DFT results

DFT (PBEsol) predicts that KAg<sub>3</sub>ZrSe<sub>2</sub>S<sub>2</sub> in Cmm2, #35 has a directional harmonic mean hole mass ⟨1/m<sub>h</sub>*⟩⁻¹ of 0.750 m0, a frequency of the highest optical mode at Γ in the computed cell of 394.4 cm-1 and an alloy formation enthalpy from the P-43m parent compounds KAg<sub>3</sub>ZrSe<sub>4</sub> and KAg<sub>3</sub>ZrS<sub>4</sub> of -10.55 meV atom⁻¹.
MACE-MPA-0 (machine-learned potential) gives a neutral Ti vacancy (14-fold site) in Ti4N in Cmmm (30-atom cell, Ti-rich) a defect formation enthalpy ΔH<sub>f</sub> of 2.8 eV.
r2SCAN+D3(BJ) gives a nitrogen-on-oxygen substitution (6-fold site) in antiferrodistortive strontium titanium oxide (1 of 24 replaced) a substitution energy E<sub>sub</sub> of 5.6 eV.
DFT (r2SCAN) gives a platinum-on-silver substitution in Pd<sub>5</sub>AgP in P4/mmm, #123 (1 of 4 replaced) a unit-cell parameter a of 3.924 Å, a lattice parameter c of 6.913 Å, an average of the 12 shortest interatomic distances from the doping site of 2.797 Å and a volume change per atom of -0.501 %.
DFT (PBEsol) gives the HfMoO<sub>4</sub> (100) surface in Cmmm, #65 (6.7 Å thick layer) (remark: doubtful) a surface energy per unit area of 0.9 J m-2.
DFT (r2SCAN) gives SrSnS<sub>2</sub> in Pmn2<sub>1</sub>, #31 a directional harmonic mean hole mass ⟨1/m<sub>h</sub>*⟩⁻¹ of 0.167 m0.
SevenNet-l3i5 (machine-learned potential) gives a neutral lead vacancy (site 2 of 2) in Pb<sub>2</sub>HfTiO<sub>6</sub> in Cm, #8 (vs. pure elements, 30 atoms/cell) a defect formation enthalpy ΔH<sub>f</sub> of 3.6 eV.
DFT (r2SCAN) predicts that a manganese-on-ruthenium substitution (site 1 of 2) in TiTaRu<sub>2</sub> in Cmmm, #65 (1 of 12 replaced) has a D(E) averaged from about 0.4 eV below to about 0.4 eV above E<sub>F</sub> of 0.821 states/eV per atom.
DFT (r2SCAN) predicts that an arsenic-on-tin substitution in Sc<sub>3</sub>RuCo<sub>2</sub>Sn<sub>3</sub> in P-62m, #189 (1 of 9 replaced) has a D(E) averaged from about 0.4 eV below to about 0.4 eV above E<sub>F</sub> of 0.568 states/eV per atom, a spin polarization near the Fermi level of -25.91 %, a total spin magnetic moment of the cell of 3.1 μ_B and a maximum spin magnetic moment on a single atom of 1.358 μ_B.
DFT (PBEsol) predicts that the Pd<sub>6</sub>ZnIn<sub>5</sub> (010) surface in C2/m, #12 (13.7 Å thick layer) has a theoretical energy gap of 0.0 eV.
hybrid DFT (HSE06) predicts that the BaAgGa<sub>3</sub> (100) surface in I4mm, #107 (9.0 Å thick layer) (remark: doubtful: it includes the strain energy of another functional's geometry) has a surface energy per unit area of 0.7 J m-2.
HSE06+D3(BJ) gives an atomically thin sheet of In<sub>5</sub>Ga<sub>3</sub>Te<sub>4</sub>Se<sub>4</sub> in Cm, #8 (1L) a theoretical direct band gap of 1.592 eV.
DFT (PBEsol) gives Cs<sub>2</sub>AuP in Cmcm, #63 a directional harmonic mean hole mass ⟨1/m<sub>h</sub>*⟩⁻¹ of 0.668 m0 and a frequency of the highest optical mode at Γ in the computed cell of 301.0 cm-1.
DFT (PBEsol) predicts that the molybdenum dioxide (110) surface in Fm-3m, #225 (8.7 Å thick layer) (remark: doubtful: two programs disagree under PBEsol) has a surface energy per unit area of 1.7 J m-2.
DFT (r2SCAN) predicts that the neutral oxygen interstitial in Ca<sub>3</sub>Ag<sub>4</sub>Al<sub>7</sub> in P-1, #2 (vs. pure elements, 28 atoms/cell) has a defect formation enthalpy ΔH<sub>f</sub> of -3.9 eV.
DFT (r2SCAN) predicts that the LaIrAl (10-10) surface in P-62m, #189 (18.3 Å thick layer) has a workfunction of 2.4 eV.